Simulation summary

| formula | symmetry | case | method | result |
|---|---|---|---|---|
| VW<sub>2</sub>MnB<sub>4</sub>(010) slab | Pmm2 | terminated by VMnB<sub>2</sub> over W<sub>2</sub>B<sub>2</sub> and, on the other side, terminated by W<sub>2</sub>B<sub>2</sub> over VMnB<sub>2</sub> | r2SCAN meta-GGA | average surface energy 3.95 J/m2; directionally averaged mean tensile surface stress f 2.4 N/m |
| alpha-lanthanum scandium borate(001) slab | - | terminated by O over O and B and, on the other side, terminated by 2 O over Sc | r2SCAN meta-GGA | average surface energy 0.92 J/m2; occupied surface-state energy referenced to the valence band top 0.71 eV; directionally averaged mean tensile surface stress f 1.3 N/m |
| Y3Mg2RhIr2In | Amm2 | (011) surface, ending in Y over Ir | r2SCAN meta-GGA | average surface energy 1.30 J/m2; directionally averaged mean tensile surface stress f 0.6 N/m |
| Co3Ni | Pm-3m | (100) surface, ending in CoNi over 2 Co and, on the other side, ending in 2 Co over CoNi | r2SCAN meta-GGA | average surface energy 2.51 J/m2; directionally averaged mean tensile surface stress f 1.8 N/m |
| CoGa<sub>2</sub>F<sub>9</sub>(110) slab | C2/m | terminated by half a plane of F over CoF and, on the other side, terminated by half a plane of F over GaF | r²SCAN+U | average surface energy 0.66 J/m2; occupied surface-state energy referenced to the valence band top 0.71 eV; directionally averaged mean tensile surface stress f 0.7 N/m |
| Co<sub>3</sub>Ga<sub>2</sub>Ge(110) slab | Cmmm | terminated by Ga over Co and Ge and, on the other side, terminated by Co over Ga, Co and Ge | r2SCAN meta-GGA | average surface energy 1.75 J/m2; directionally averaged mean tensile surface stress f 1.9 N/m |
| Zr6NiAs2 | P-62m | (11-20) surface, ending in 2 Zr over NiAs2 and, on the other side, ending in Zr over 2 Zr | r2SCAN meta-GGA | average surface energy 1.71 J/m2; directionally averaged mean tensile surface stress f 1.7 N/m |
| A15 triniobium aluminide(111) slab | - | terminated by 3 Nb over Al and, on the other side, terminated by Al over 3 Nb | r2SCAN meta-GGA | average surface energy 2.18 J/m2; directionally averaged mean tensile surface stress f 1.5 N/m |
| AgCr<sub>2</sub>Te<sub>4</sub>(100) slab | Fd-3m | terminated by half a plane of Ag over 2 Te | r²SCAN+rVV10 | average surface energy 0.71 J/m2; directionally averaged mean tensile surface stress f 0.5 N/m |
| FeSi-type chromium monosilicide(111) slab | - | terminated by Cr over 3 Si and, on the other side, terminated by Si over 3 Cr | r2SCAN meta-GGA | average surface energy 2.09 J/m2; directionally averaged mean tensile surface stress f 0.6 N/m |
| Ti3NbO8 | P2/m | (001) surface, ending in O over Nb and, on the other side, ending in O over Ti | r²SCAN+U | average surface energy 1.03 J/m2; directionally averaged mean tensile surface stress f -0.5 N/m |
| DyCr6Ge6 | Amm2 | (010) surface, ending in 2 Ge over 2 Cr and, on the other side, ending in DyCr2Ge2 over 2 Ge | r2SCAN meta-GGA | average surface energy 1.27 J/m2; directionally averaged mean tensile surface stress f 0.4 N/m |
| Er<sub>2</sub>Fe<sub>2</sub>Si<sub>2</sub>C(100) slab | C2/m | terminated by half a plane of Er over C and, on the other side, terminated by half a plane of Er over Si | r2SCAN meta-GGA | average surface energy 2.15 J/m2; directionally averaged mean tensile surface stress f 1.0 N/m |
| hexagonal barium titanium trisulfide(11-21) slab | P6<sub>3</sub>/mmc | terminated by BaS (out of BaS<sub>3</sub>) over Ti and, on the other side, terminated by 2 S (out of BaS<sub>3</sub>) over Ti | r2SCAN meta-GGA | average surface energy 0.41 J/m2; directionally averaged mean tensile surface stress f 0.8 N/m |
| Ba<sub>4</sub>PtO<sub>6</sub>(10-11) slab | R-3c | terminated by O over 2 Ba and, on the other side, terminated by Ba over O | r2SCAN meta-GGA | average surface energy 1.00 J/m2; energy of the lowest unoccupied surface state below the CBM 1.27 eV; directionally averaged mean tensile surface stress f 0.7 N/m |
| 12R-K<sub>2</sub>LiAlF<sub>6</sub>(0001) slab | - | terminated by half a plane of Li over K and, on the other side, terminated by half a plane of Li over KF<sub>3</sub> | r2SCAN meta-GGA | average surface energy 0.58 J/m2; occupied surface-state energy referenced to the valence band top 0.48 eV; directionally averaged mean tensile surface stress f -0.3 N/m |
| CaZnGe(0001) slab | P-6m2 | terminated by Ca over ZnGe and, on the other side, terminated by ZnGe over Ca, ZnGe and Ca | r2SCAN meta-GGA | average surface energy 1.16 J/m2; directionally averaged mean tensile surface stress f -0.2 N/m |
| Y3C4 | P4/mnc | (001) surface, ending in 4 Y over C and, on the other side, ending in C over Y5C4 | r2SCAN meta-GGA | average surface energy 1.48 J/m2; directionally averaged mean tensile surface stress f 2.7 N/m |
| Ca<sub>5</sub>Zn<sub>3</sub>(110) slab | I4/mcm | terminated by Zn over 2 Ca and, on the other side, terminated by Ca<sub>4</sub>Zn<sub>2</sub> over Zn | r2SCAN meta-GGA | average surface energy 0.72 J/m2; directionally averaged mean tensile surface stress f 0.3 N/m |
| LaAuSn(0001) slab | P6<sub>3</sub>mc | terminated by Au over Sn and, on the other side, terminated by La over Sn | r2SCAN meta-GGA | average surface energy 1.25 J/m2; directionally averaged mean tensile surface stress f 0.4 N/m |
| CuBSe<sub>2</sub>(100) slab | C2/m | terminated by Cu<sub>2</sub>Se<sub>2</sub> over B and, on the other side, terminated by B over 2 Se | r2SCAN meta-GGA | average surface energy 0.42 J/m2; directionally averaged mean tensile surface stress f 0.8 N/m |
| Zr<sub>5</sub>Si<sub>2</sub>Te(001) slab | I4/mcm | terminated by Te over 2 Zr and, on the other side, terminated by 2 Zr over ZrSi<sub>2</sub> | r2SCAN meta-GGA | average surface energy 1.32 J/m2; directionally averaged mean tensile surface stress f 1.0 N/m |
| FePd<sub>7</sub>(100) slab | Fm-3m | terminated by 4 Pd over FePd<sub>3</sub> and, on the other side, terminated by FePd<sub>3</sub> over 4 Pd | r2SCAN meta-GGA | average surface energy 1.77 J/m2; directionally averaged mean tensile surface stress f 1.8 N/m |
| Cu<sub>2</sub>ZnSiSe<sub>2</sub>S<sub>2</sub>(113) slab | Fmm2 | terminated by Cu over S and, on the other side, terminated by Se over Si | r2SCAN meta-GGA | average surface energy 0.50 J/m2; energy of the lowest unoccupied surface state below the CBM 0.31 eV; directionally averaged mean tensile surface stress f 0.2 N/m |
| BaGa<sub>2</sub>SiS<sub>6</sub>(010) slab | P1 | terminated by S over Ga and, on the other side, terminated by S over Ba | r2SCAN meta-GGA | average surface energy 0.41 J/m2; occupied surface-state energy referenced to the valence band top 0.40 eV; directionally averaged mean tensile surface stress f 0.3 N/m |
| Sc<sub>5</sub>SbTe<sub>5</sub>(20-1) slab | C2/m | terminated by Sc<sub>2</sub>Te<sub>3</sub> over Sc<sub>3</sub>SbTe<sub>2</sub> and, on the other side, terminated by Sc<sub>3</sub>SbTe<sub>2</sub> over Sc<sub>2</sub>Te<sub>3</sub> | r²SCAN+rVV10 | average surface energy 0.60 J/m2; directionally averaged mean tensile surface stress f 1.1 N/m |
| CuGaTeS(101) slab | I2<sub>1</sub>2<sub>1</sub>2<sub>1</sub> | terminated by Te over Ga and, on the other side, terminated by Cu over S | r2SCAN meta-GGA | average surface energy 0.39 J/m2; directionally averaged mean tensile surface stress f -0.1 N/m |
| Pd₂SmGe₂ (101) | No. 139 | terminated by Pd over Ge and, on the other side, terminated by Sm over Pd | r2SCAN meta-GGA | average surface energy 1.36 J/m2; directionally averaged mean tensile surface stress f 0.8 N/m |
| RbMg<sub>4</sub>Mn<sub>6</sub>O<sub>15</sub>(110) slab | Im-3m | terminated by RbMg<sub>2</sub>O<sub>3</sub> over 2 Mn and, on the other side, terminated by 2 Mn over 4 O | r2SCAN meta-GGA | average surface energy 1.35 J/m2; directionally averaged mean tensile surface stress f 0.1 N/m |
| Ag<sub>2</sub>In<sub>2</sub>SeS<sub>3</sub>(110) slab | C2 | terminated by Ag over S and Ag and, on the other side, terminated by Se over In | r²SCAN+rVV10 | average surface energy 0.52 J/m2; directionally averaged mean tensile surface stress f 0.1 N/m |
| NiPtF<sub>2</sub>(01-111) slab | R-3m | terminated by F over Ni and, on the other side, terminated by Pt over F | r²SCAN+rVV10 | average surface energy 0.30 J/m2; directionally averaged mean tensile surface stress f -1.0 N/m |
| CaNbO<sub>3</sub>(0001) slab | R3c | terminated by Nb over 3 O and, on the other side, terminated by Ca over 3 O | r2SCAN meta-GGA | average surface energy 1.20 J/m2; directionally averaged mean tensile surface stress f -0.4 N/m |